Calculated properties

one Au atom on free-standing pristine monolayer 1H-MoS2 by HSE06+rVV10 on r2SCAN+rVV10 geometries (remark: not checked against measurements) → penetration barrier through the sheet from the landing site 5.64 eV
gas-phase reaction Hf(NMe2)3(OMe) → Hf(NMe2)2(OMe) + NMe2 by a collision-limit estimate on r2SCAN-D4//PBE0-D3(BJ) (remark: not checked against measurements) → log10 of the upper-bound first-order rate constant (s⁻¹) in the high-pressure limit at 200 °C -19.5, log10 of the upper-bound first-order rate constant (s⁻¹) in the high-pressure limit at 300 °C -12.6, log10 of the upper-bound first-order rate constant (s⁻¹) in the high-pressure limit at 400 °C -7.7
silicon (100) surface, 2×1 dimer reconstruction, with one hydrogen atom on each dimer atom, reaction BCl3 → BCl2* + Cl* (opening one of the surface's Si-Si bonds), 1.18 nm² cell, gas at 10 Pa by transition-state theory on rev-vdW-DF2//r2SCAN+rVV10 (remark: this method missed its lab check on sticking probabilities; with estimated vibrations) → log10 of the site-normalised net rate (s⁻¹) at 150 °C, parallel reactions not considered -18.3, log10 of the site-normalised net rate (s⁻¹) at 250 °C, parallel reactions not considered -14.7, log10 of the site-normalised net rate (s⁻¹) at 350 °C, parallel reactions not considered -12.4, log10 of the site-normalised net rate (s⁻¹) at 450 °C, parallel reactions not considered -11.9
a-SiO2 with a surface OH coverage of 4.1 per nm², reaction O-H* + Ru(EtCp)2 → O-Ru(EtCp)* + EtCpH (Ru(EtCp)2 = bis(ethylcyclopentadienyl)ruthenium) at a full inhibitor layer of benzotriazole (bound by benzotriazole + OH* → C6H4N3* + H2O; 2.1 per nm²), less one molecule per cell,, 1.45 nm² cell, gas at 10 Pa by transition-state theory on r2SCAN+rVV10 (remark: not checked against measurements; one patch of a glass that a learned potential made; the reference layer relaxed to a lower form; the slab has a lower form; with estimated vibrations) → Arrhenius parameter Ea for the rate constant from the adsorbed state at 250 °C 1.64 eV, log₁₀ of the Arrhenius prefactor for the surface reaction starting from the adsorbed state, in s⁻¹, at 250 °C 13.7, log10 of the rate constant from the adsorbed state in s⁻¹ at 250 °C -2.1, log10 of the back-reaction rate constant in s⁻¹ at 250 °C 6.6, kB T² d ln k_des/dT for the gaseous product at 250 °C 1.35 eV, lg(A/s⁻¹), desorption of the gaseous product, T = 250 °C 15.1